First-principles data

Compound  System  Method  Remark  Energy of attraction between the defect and the domain wall (negative if they repel) [eV]  abs(ΔE) between the two domains [eV]
Zr_Nb at the 180° (11-20) DW in R3c-LiNbO3  on the Y wall with the defect in charge state -1 at (0.5, 0.5, 0.5) of the paraelectric parent's rhombohedral cell, one defect every 82 Å² of wall  r2SCAN on r2SCAN+rVV10 geometries  not checked against measurements; uncorrected for its images' field, which can attract the wall  0.106  0.001